α-cristobalite SiO2(101) slab bearing 4.9 single silanols (≡Si-OH) per square nanometer of surface, band of the bend of OH bonded to Si (mixed with the torsion of OH bonded to Si; the lower in wavenumber of 2 such; one mode per cell) at the reacting site after the step O-HfI3* + NH3 → O-HfI2(NH2)* + HI (earlier: HfI4 binds at O-H and loses I as HI), computational cell 1.6 nm² in area | r2SCAN+rVV10 (remark: such values missed their lab check in r2SCAN+rVV10; the product may have lower forms) | harmonic vibrational frequency 862 cm^-1
gaseous RhHCp(SH)(CO) | ωB97X-D3(BJ) | permanent electric dipole moment (μ) 4.24 D
AlSb (F-43m) at a substitutional Zn doping level of 2.7×10²⁰ cm⁻³ (Al-site dopant fraction x = 1.56%), periodically repeated neutral impurity, at the pure host's r2SCAN+rVV10 lattice constants, SOC not included | TASK on r2SCAN geometries (remark: not checked against measurements) | E_VBM − E_F (pristine host, rigid bands, equal hole concentration) 0.115 eV | rigid-band density of states at the Fermi level of the undoped host at the same hole concentration 3.5e+21 per eV per cm³
fluorinated monoclinic HfO2(-111) with 18.3 × 10¹⁴ F atoms/cm², one impact of a neutral 50 eV Ar atom, θ = 0°, impact point 0.1 Å from the topmost atom, F, trajectory 0.08 Å from F sitting 1.8 Å above the top and 0.69 Å from top-level Hf, T = 0 K, at the instant of maximum force on the projectile | r2SCAN molecular dynamics (remark: one trajectory, not a mean) | force acting on the projectile 54.3 eV/Å | nearest-neighbour projectile–F separation d_NN 1.30 Å | signed depth of the projectile from the uppermost host atom (positive downward) -2.69 Å | projectile KE 15.92 eV
zinc-blende InP (space group F-43m), Se on P's site, charge +1, atom: In with 3 P at 2.53 Å and 1 Se at 2.72 Å, 2.7 Å from the defect | HSE06 ΔSCF on r2SCAN geometries (remark: such values missed their lab check, which had only other elements; one k-point can split like atoms by about 0.3 eV) | ΔBE(In 3d) vs. defect-free bulk 0.55 eV
a-In–Ga–Zn–O with cation ratio In:Ga:Zn = 1:3:6, O atom (bonded to 1 Ga and 3 Zn at 1.96 to 2.06 Å), pristine structure from quench run 6 | HSE06 on r2SCAN geometries (remark: such values missed their lab check; a learned potential made the glass) | C_Q (e²qQ/h) of ¹⁷O 3.38 MHz
W(110), with half a layer of O in threefold hollows (2×1), Cl atom (in Cl3Hf; bonded to Hf) of the adsorbed product of the step HfCl4 → HfCl3* + Cl*, coverage 0.88 per nm² | r2SCAN ΔSCF on r2SCAN+rVV10 geometries (remark: not checked against measurements; the product may have lower forms) | Cl 2p3/2 binding energy shift relative to Cl bonded to Hf in gas-phase HfCl4 (work function of the adsorbate-free surface added) -1.97 eV | Cl 2p3/2 BE shift, initial-state part (adsorbate-free surface WF added, reference: Cl bonded to Hf in gas-phase HfCl4) -0.24 eV | electronic relaxation part of the work-function-corrected chlorine 2p3/2 XPS shift vs. Cl attached to Hf in HfCl4 vapour (Φ of the adsorbate-free surface added) -1.73 eV
H2(ads) on Mo(321) precovered with cyclopentadienyl (Cp) groups at 2.4 per nm², slab area 1.67 × 10⁻¹⁴ cm² per cell | RPBE//rev-vdW-DF2 (remark: the same calculation in rev-vdW-DF2 missed its lab check on clean surfaces; the layer has a lower arrangement that the search missed) | surface binding energy of the adsorbate, E_b (negative if bound) -0.20 eV
SnF4 (001), reaction Sn(THF)* + THF(g) → Sn(THF)2* at a top Sn atom (originally bonded to 6 F), periodic surface cell, 1.65 nm² in area | HSE06-D3(BJ)//r2SCAN+rVV10 (remark: not checked against measurements; a state may be metastable) | energy of reaction for ligand uptake -0.17 eV
O vacancy with added H near the interface of SiO2 on Si0.75Ge0.25(110) strained to Si, distance from interface 1 into the amorphous SiO2: 0.3 Å | r2SCAN (remark: one site in one model; not checked against measurements) | ΔE_rxn for passivation at E_F = (E_C + E_V)/2 of Si0.75Ge0.25 (molecular H2 reservoir, negative = exothermic) 0.72 eV
(0001)-oriented beta-Si3N4 with surface concentrations of 6.0 NH2/nm2 and 6.0 NH/nm2, reaction N-ZrCl2(NH2)* + NH3 → N-ZrCl(NH2)2* + HCl (co-reactant's ligand exchange; following N-H* + ZrCl4 → N-ZrCl3* + HCl and then N-ZrCl3* + NH3 → N-ZrCl2(NH2)* + HCl; the grafted Zr is bonded to one N and three NH2 of the surface), simulation box cross-sectional area: 1.50 nm2 | rev-vdW-DF2//r2SCAN+rVV10 (remark: not checked against measurements) | ΔE_ads of the pre-reaction complex (negative when bound) -0.47 eV | reaction energy from separated reactants to separated products 1.29 eV | pre-desorption reaction energy E_rxn (vs. separated reactants) -0.39 eV | desorption energy of the gas-phase product 1.69 eV
elementary step Hf(NH)Cl* → HfCl* + NH* on HfN(100) with mixed Hf/N termination | RPBE//rev-vdW-DF2 (remark: this method puts whole depositions too far uphill) | energy of reaction with all species adsorbed separately 2.17 eV